First-principles data

1. amorphous SiO2 surface with Si-CH3 species at an areal density of 4.1 nm⁻², surface O atom (bonded to Si, and to O of the adsorbate; 1.5 Å below the adsorbate-free surface's top heavy atom) beside adsorbed atomic O, adsorbed at a surface density of 0.69 × 10¹⁴ per cm²: r2SCAN on r2SCAN+rVV10 geometries (remark: one small patch, and a learned potential made the glass; at best metastable, as a reacted form is lower; a bond of the surface opens; less sure, as electrons probably drifted into a level that the hole pulls down) Bader charge on core-ionised O, counting the hole's positive charge -0.47 e